Q: What does r2SCAN+rVV10 give for V$_2$P$_4$S$_{13}$ (space group P$\bar{1}$)?
A: The effective mass of holes at 10° to the b-axis is 3.6 mₑ and the hole effective mass at 19° from the normal to the bc plane is 16 mₑ.

Q: What does r²SCAN give for Lu$_3$Ni$_8$Al intermetallic (space group P6$_3$/mmc)?
A: The electric field gradient (EFG) V$_{zz}$ at aluminum nuclei is -2.89 ×10²¹ V/m², the Al-site field-gradient asymmetry parameter is 0.00, the Al quadrupolar coupling magnitude is 10.2 MHz and the highest Al NQR frequency is 3.07 MHz.

Task: estimate the r²SCAN result for Ho$_6$Mn$_{23}$ intermetallic (space group Fm$\bar{3}$m).
Answer: net moment of the non-4f electrons 34.86 μB per formula unit, μ₀M (excl. 4f moments) 0.80 T and Fermi-level spin polarization in percent (4f moments excluded) 80

Task: estimate the r²SCAN result for strontium copper gold germanide (SrCuAuGe$_2$) (space group I$\bar{4}$m2) (remark: metallic, and in good metals electrons carry most of the heat).
Answer: electronic thermal conductivity from the Wiedemann–Franz law at 300 K 42 W/m·K, ratio of bulk to shear moduli (K/G) 2.27, v$_l$ 3.94 km/s, transverse sound velocity 2.08 km/s, v$_m$ 2.32 km/s, T$_{Debye}$ 255 K and minimum lattice contribution to the thermal conductivity 0.61 W/m·K

Task: estimate the r²SCAN result for TiRhPdGa (space group I-4m2).
Answer: Ga quadrupolar coupling magnitude 2.58 MHz and highest Ga NQR frequency 1.29 MHz

Q: What does r2SCAN+U+rVV10 give for BiCu$_3$O$_2$(SeO$_3$)$_2$Cl francisite?
A: The magnetization is 0.16 T.

Task: estimate the r²SCAN result for Yb$_3$Sn$_5$ intermetallic (space group Cmcm).
Answer: Sn 5p PDOS per atom integrated over occupied states 2.6 and mean energy of the filled tin 5p states measured from the Fermi level -2.81 eV

Task: estimate the r²SCAN result for sodium iridium fluoride (NaIrF$_6$) (space group R$\bar{3}$).
Answer: conduction-band density-of-states effective mass 26 mₑ, N$_c$ at 300 K 3.4e+21 cm⁻³, ΔE to next CB (same spin) 0.00 eV, m$_{dh}$* 31 mₑ, valence band effective density of states N$_v$ at 300 K 4.3e+21 cm⁻³ and energy offset ΔE to the next same-spin valence band 0.48 eV

Q: What does r²SCAN give for ScMg2SnC (space group P4/mmm)?
A: The C11 is 152 GPa, the C12 is 47.7 GPa, the C13 is 45.5 GPa, the C33 is 187 GPa, the C44 is 59.3 GPa and the C66 is 55.0 GPa.

Task: estimate the r²SCAN result for LaPdCuSn$_2$ intermetallic (space group P2$_1$/m).
Answer: electric field gradient (EFG) V$_{zz}$ at lanthanum nuclei 6.02 ×10²¹ V/m², La-site field-gradient asymmetry parameter 0.04, La quadrupolar coupling magnitude 30.0 MHz, highest La NQR frequency 6.42 MHz, electric field gradient (EFG) V$_{zz}$ at palladium nuclei -1.82 ×10²¹ V/m² and Pd-site field-gradient asymmetry parameter 0.28

Task: estimate the r²SCAN result for La2PdPtGe4 (space group Amm2).
Answer: calculated E$_g$^SOC 0.00 eV

Task: estimate the r2SCAN+rVV10 result for calcium cadmium bromide (CaCd$_2$Br$_6$) (space group C2/m).
Answer: E$_{form}$ -1.46 eV per atom

Task: estimate the r2SCAN+U result for Ni2Fe3Sb(PO4)6 (space group R3).
Answer: electric field gradient (EFG) V$_{zz}$ at antimony nuclei -0.07 ×10²¹ V/m², Sb-site field-gradient asymmetry parameter 0.00, Sb quadrupolar coupling magnitude 0.916 MHz and highest Sb NQR frequency 0.275 MHz

Q: What does r2SCAN+rVV10 give for Y$_4$SnPSe$_2$ (space group P2/m)?
A: The electric field gradient (EFG) V$_{zz}$ at tin nuclei is 1.17 ×10²¹ V/m², the Sn-site field-gradient asymmetry parameter is 0.77, the electric field gradient (EFG) V$_{zz}$ at phosphorus nuclei is 0.92 ×10²¹ V/m² and the P-site field-gradient asymmetry parameter is 0.62.

Q: What does r2SCAN+rVV10 give for KAg3Br6 (space group Cmmm)?
A: The wavelength at the reflectance minimum is 410 nm and the reflectivity at the bottom of the spectral dip is 4 %.

Q: What does r²SCAN give for ScZr$_2$Ni$_9$ intermetallic (space group P4/mmm)?
A: The reflectivity at 450 nm is 60 %, the reflectivity at 550 nm is 64 %, the reflectivity at 633 nm is 65 % and the reflectivity at 650 nm is 65 %.

Q: What does r2SCAN+U give for barium uranium plutonium oxide (Ba$_2$UPuO$_6$) (space group I4/m)?
A: The conduction-band density-of-states effective mass is 1.4 mₑ, the N$_c$ at 300 K is 4.3e+19 cm⁻³, the ΔE to next CB (same spin) is 0.00 eV, the energy of the opposite-spin conduction band minimum above the CBM is 0.66 eV, the m$_{dh}$* is 32 mₑ and the valence band effective density of states N$_v$ at 300 K is 4.5e+21 cm⁻³.

Task: estimate the r2SCAN+rVV10 result for sodium beryllium indium bromide (NaBeInBr$_4$) (space group P2$_1$/m).
Answer: electron m* at 2° relative to the a–b plane normal 0.57 mₑ, electron effective mass m$_e$* along the b direction 0.84 mₑ and electron mass 2° off the a-axis 1.1 mₑ

Task: estimate the r²SCAN result for Cu$_2$Au$_8$Ga intermetallic (space group C2/m).
Answer: Ga quadrupolar coupling magnitude 20.4 MHz and highest Ga NQR frequency 10.4 MHz

Task: estimate the r²SCAN result for Am2GeMoO8 (space group I-4).
Answer: Ge 4p PDOS per atom integrated over occupied states 1.0, DOS-weighted average of E − E$_{VBM}$ over occupied Ge 4p states -5.10 eV, Mo 4d PDOS per atom integrated over occupied states 3.4, DOS-weighted average of E − E$_{VBM}$ over occupied Mo 4d states -6.49 eV, O 2p PDOS per atom integrated over occupied states 4.8 and DOS-weighted average of E − E$_{VBM}$ over occupied O 2p states -4.15 eV

Task: estimate the r²SCAN result for palladium selenide (Pd$_5$Se) (space group Cmmm).
Answer: resistivity × MFP, worst axis 12.2 ×10⁻¹⁶ Ω m²

Task: estimate the r2SCAN+U result for lanthanum nickel cobalt oxide (La$_4$NiCo$_3$O$_{12}$) (space group P$\bar{1}$).
Answer: conduction-band density-of-states effective mass 1.8 mₑ, N$_c$ at 300 K 6.2e+19 cm⁻³, ΔE to next CB (same spin) 0.20 eV, energy of the opposite-spin conduction band minimum above the CBM 0.02 eV, effective mass (holes) 0.72 mₑ and m$_{dh}$* 0.72 mₑ

Q: What does r2SCAN+rVV10 give for rubidium silver tantalum selenide (Rb$_2$AgTaSe$_4$) (space group Fddd)?
A: The electric field gradient (EFG) V$_{zz}$ at rubidium nuclei is 1.41 ×10²¹ V/m², the Rb-site field-gradient asymmetry parameter is 0.10, the Rb quadrupolar coupling magnitude is 4.55 MHz, the highest Rb NQR frequency is 2.28 MHz, the electric field gradient (EFG) V$_{zz}$ at silver nuclei is -4.61 ×10²¹ V/m² and the Ag-site field-gradient asymmetry parameter is 0.21.

Task: estimate the r²SCAN result for ScPd$_4$Pt intermetallic (space group Cmmm).
Answer: mean atoms-in-molecules (AIM) charge on Sc 1.69 e, mean atoms-in-molecules (AIM) charge on Pd -0.24 e and mean atoms-in-molecules (AIM) charge on Pt -0.75 e